third transition state in the aqueous cleavage of the Si-Si bond of SiF3-Si(SiH3)2GeH3 (a cluster model of SiGe) by HF, 3 further explicit waters, etchant at 1 mol/L, associative path; at this point: Si-Si breaks and H transfer | ωB97M-V/SMD//B3LYP-D4 | Si–Si(leaving group) Wiberg bond index 0.19 | IAO net charge q(Si) of the central atom 2.01 e | q_IAO(leaving Si) -0.47 e
the second transition state in the aqueous cleavage of the Si-Si bond of Si(OH)3-SiH2SiH3 (a cluster model of silicon) by HF2⁻, 3 further explicit waters, etchant at 1 mol/L, associative path; at this point: Si-Si breaks and H transfer | ωB97M-V/SMD//B3LYP-D4 | Si–Si(leaving group) Wiberg bond index 0.17 | IAO net charge q(Si) of the central atom 1.94 e | q_IAO(leaving Si) -0.37 e
first TS of aqueous H2O2-mediated Si-Si bond oxidation in the silicon model cluster SiH(SiH3)2-SiH3, 6 further explicit waters, etchant at 1 mol/L, multistep oxidation; at this point: Si-O forms and 2 H transfers | ωB97M-V/SMD//B3LYP-D4 | Si–Si(leaving group) Wiberg bond index 0.95 | IAO net charge q(Si) of the central atom -0.02 e | q_IAO(leaving Si) 0.52 e
first transition state in the aqueous cleavage of the Si-Si bond of Si(OH)3-SiH2PH2 (a cluster model of phosphorus-doped silicon) by water, 3 further explicit waters, in pure water, associative path; at this point: Si-O forms | ωB97M-V/SMD//B3LYP-D4 | Si–Si(leaving group) Wiberg bond index 0.88 | IAO net charge q(Si) of the central atom 1.53 e | q_IAO(leaving Si) 0.29 e | Wiberg bond order (WBO) of the forming silicon–oxygen bond 0.22